According to DFT (r2SCAN), a Zn atom (bonded to 4 O; 3.06 Å from the defect) at an O vacancy holding one H (charge -1; as H on metal; the missing O was bonded to 2 In and 2 Zn; nearest metals In at 1.4 Å, In at 2.3 Å, Zn at 2.4 Å, Zn at 3.1 Å and Zn at 3.1 Å) in amorphous oxide with a metal composition of In:Ga:Zn = 2:1:3 (remark: not checked against measurements; a learned potential made the glass; it may ionize in a larger cell; metals trap two of the electrons, and in HSE06 such forms are almost never as stable as charge +1; without the cell's charged background, about 0.2 eV higher per unit of positive charge; with the core hole its sign may differ) has an initial-state Zn 1s core-level binding energy shift relative to the Zn average in the defect-free film of 0.31 eV and a Zn 1s BE shift (initial state only, same atom, defective minus pristine) of 0.09 eV. According to DFT (r2SCAN), a Zn atom (bonded to 3 O; to 4 O without the defect; 2.85 Å from the defect) at an O vacancy holding one H (charge +1; as H on metal; the missing O was bonded to 1 In and 3 Zn; nearest metals Zn at 2.0 Å, Zn at 2.1 Å, In at 2.4 Å, Zn at 2.8 Å and Zn at 3.4 Å) in amorphous indium zinc oxide with an atomic In:Zn ratio of 1:3 (remark: not checked against measurements; a learned potential made the glass; without the cell's charged background, about 0.2 eV higher per unit of positive charge; with the core hole its sign may differ) has an initial-state Zn 1s core-level binding energy shift relative to the Zn average in the defect-free film of 0.45 eV and a Zn 1s BE shift (initial state only, same atom, defective minus pristine) of 0.38 eV.